Calculated properties

At the r²SCAN + T-matrix and Boltzmann transport level, Ni on C's site in 3C-SiC (space group F-43m) (charge +2, Ni relaxed off the site, like an interstitial beside a vacancy, no free-carrier scattering) (remark: this method missed its lab check on dopants that give free carriers; the defect's scattering is probably a little low; may not be converged in the phonon mesh) shows a lattice thermal conductivity at 300 K for a defect concentration of 1 × 10¹⁷ cm⁻³ of 502 W/(m·K), a κ_L at 300 K with 1 × 10¹⁸ defects/cm³ of 477 W/(m·K), a κ_L at 300 K with 1 × 10¹⁹ defects/cm³ of 360 W/(m·K) and a lattice thermal conductivity (LTC) with 1 × 10^20 defects/cm^3 at T = 300 K of 177 W/(m·K).